Zn$_2$Si$_2$P$_3$Sb [#5]
functional: HSE
average volume per atom: 21.0 Å³ per atom